crystal	space group	system	theory	result
LaAgIn5	P4/mmm	neutral In vacancy (11-fold site), 28-atom cell, from the pure elements	DFT (PBEsol)	defect formation energy 0.9 eV
Sn<sub>4</sub>HfSSe<sub>9</sub>	-	sheet	DFT (r2SCAN)	lattice constant a 3.806 Å; lattice constant b 33.07 Å; height between the outermost atoms 3.329 Å
SnPd<sub>8</sub>(110) slab	I4/mmm	thickness t = 17.6 Å	DFT (PBEsol)	surface energy 1.9 J/m²
orthorhombic TlO<sub>4</sub>Cl(001) slab	-	thickness t = 11.2 Å	HSEsol+SOC	calculated band gap 5.9 eV